First-principles data

r2SCAN meta-GGA predicts that Zn₂CuNiLa (space group Imm2) has a real part ε_1 of the complex permittivity for 633 nm light of -11 and an ε″(633 nm) of 17. r2SCAN meta-GGA gives Y2Rh3Zn (space group P63/mmc) a real part ε_1 of the complex permittivity for 633 nm light of -2.0 and an ε″(633 nm) of 23. r2SCAN meta-GGA predicts that Al₂PdLaGe (space group I4mm) has a real part ε_1 of the complex permittivity for 633 nm light of 3.0 and an ε″(633 nm) of 25. r2SCAN meta-GGA gives NiSiTe (space group Pca21) a real part ε_1 of the complex permittivity for 633 nm light of 18 and an ε″(633 nm) of 37. r2SCAN meta-GGA predicts that AgVLa₂N (space group P4/mmm) has a real part ε_1 of the complex permittivity for 633 nm light of -0.69 and an ε″(633 nm) of 18. r2SCAN meta-GGA gives Zn₂Cu₃ (space group C2/m) a real part ε_1 of the complex permittivity for 633 nm light of -17 and an ε″(633 nm) of 2.2. r2SCAN meta-GGA gives Zr5Sb3N (space group P63/mcm) a real part ε_1 of the complex permittivity for 633 nm light of 0.75 and an ε″(633 nm) of 19. r2SCAN meta-GGA predicts that Pd2Sb (space group Cmc21) has a real part ε_1 of the complex permittivity for 633 nm light of -6.8 and an ε″(633 nm) of 19. r2SCAN meta-GGA gives ZnPdTi₂ (space group I4/mmm) a real part ε_1 of the complex permittivity for 633 nm light of -1.9 and an ε″(633 nm) of 14. r2SCAN meta-GGA gives CuPd₃Sc₂ (space group P-3m1) a real part ε_1 of the complex permittivity for 633 nm light of -0.98 and an ε″(633 nm) of 9.5. r2SCAN+rVV10 gives La₄SiTeSe₂ (space group P2/m) a real part ε_1 of the complex permittivity for 633 nm light of 3.2 and an ε″(633 nm) of 6.0. r2SCAN meta-GGA gives ZnZrSc₂ (space group Imm2) a real part ε_1 of the complex permittivity for 633 nm light of 0.44 and an ε″(633 nm) of 21. r2SCAN meta-GGA gives Pb₂Pd (space group I4/mcm) a real part ε_1 of the complex permittivity for 633 nm light of -14 and an ε″(633 nm) of 22. r2SCAN meta-GGA gives HoOsB4 (space group Pbam) a real part ε_1 of the complex permittivity for 633 nm light of 9.4 and an ε″(633 nm) of 11. r2SCAN meta-GGA gives Sr3YAg4 (space group P4/mmm) a real part ε_1 of the complex permittivity for 633 nm light of -0.12 and an ε″(633 nm) of 6.1. r2SCAN meta-GGA gives Sc₃S (space group Cmcm) a real part ε_1 of the complex permittivity for 633 nm light of 0.35 and an ε″(633 nm) of 15.